Calculated properties

Vanadium on the silicon sublattice at the C-core 90° Shockley partial dislocation in SiC (space group F-43m) (Burgers vector 1/6⟨112⟩, line along ⟨110⟩, glide plane (111), core structure: glide set, with the double-period reconstruction, one defect per 12.3 Å of line) was studied in dielectric-dependent r²SCAN hybrid on r²SCAN geometries (remark: the same calculation in r2SCAN missed its lab check in Si), where its binding energy to the dislocation (positive if they attract, Fermi level at mid-gap, charge 0 at the core and +1 in the bulk) equals 0.92 eV. Interstitial Hf at the 30° Shockley partial in Si (space group Fd-3m) (Burgers vector 1/6⟨112⟩, line along ⟨110⟩, glide plane (111), core structure: glide set, with its core atoms paired along the line, one defect per 15.4 Å of line) was studied in dielectric-dependent r²SCAN hybrid on r²SCAN geometries (remark: the same calculation in r2SCAN missed its lab check), where its binding energy to the dislocation (positive if they attract, charge +1) equals 0.59 eV. Tin on the gallium site at the undissociated screw dislocation in GaAs (space group F-43m) (Burgers vector 1/2⟨110⟩, line along ⟨110⟩, core structure: glide set, reconstructed with a double period, one defect per 16.0 Å of line) was studied in r²SCAN (remark: this method missed its lab check in Si), where its binding energy to the dislocation (positive if they attract, charge +1) equals 0.47 eV.